First-principles data

Calculations on the S-F pair (S on the Ru site, F displaced off-centre within a vacant Ru site) in Ru (space group P6$_{3}$/mmc) (96-site cell, d$_{pair}$ = 2.58 Å, site-to-site distance 2.65 Å, no host neighbors in common, CN(F–Ru) = 2) with r2SCAN meta-GGA (remark: this method missed its lab check on indium's pairs in Cu and Ag; may include binding to the vacancy beside F; the interaction reaches far, so further shells and periodic images may matter) yield an E$_{bind}$ (> 0 attractive, < 0 repulsive) of 1.414 eV.

Calculations on atomic H on the Si/Ti-terminated C54-TiSi2(131) surface (a < b < c setting, H coverage 1.4 nm⁻², lowest-energy site) with rev-vdW-DF2 (remark: this method missed its lab check on pure metals) yield an E$_{ads}$(H) vs. ½ H$_{2}$(g) (exothermic if < 0) of -0.28 eV.

With ωB97M-V//r2SCAN+rVV10, we obtain for CHF3 adsorbed on bare rutile SnO2(110) (coverage 0.78 per nm², intact) (remark: not checked against measurements; depends on the slab's thickness) an electronic adsorption energy ΔE$_{ads}$, exothermic negative of -0.81 eV.

With RPBE//rev-vdW-DF2, we obtain for the reaction HCHO* → HCO* + H* on Mo(110) precovered with 10.7 F per nm² (1.12 nm² cell) (remark: the layer has a lower arrangement that the search missed; the layer rearranges into a higher form than its reference, and a lower one may exist) a coverage-induced shift of the transition-state energy from its clean-surface value, both relative to the gas phase of 0.36 eV.